Calculated properties

| compound | symmetry | theory | result | observed |
|---|---|---|---|---|
| CsZn4Bi3 | P4/mmm | r2SCAN+SOC | N(E) within ~0.2 eV of EF 0.094 states/eV per atom | - |
| tetragonal Zr2AgAl | I4/mmm | SCAN | N(E) within ~0.2 eV of EF 0.835 states/eV per atom; Fermi-surface average of vF 4.162 10⁵ m/s | - |
| tetragonal ScPdCuGe2 | I-4m2 | WC | V/N 16.4 Å^3/atom | - |
| orthorhombic zirconium monoboride | Cmcm | r²SCAN | density ρ 6.252 g/cm³; mean nearest-neighbour (NN) spacing 2.220 Å; average bond length from Zr to its 7 closest atoms 2.594 Å | ZrB (NaCl type, Fm-3m): density = 6.7 g/cm³ (X-ray) |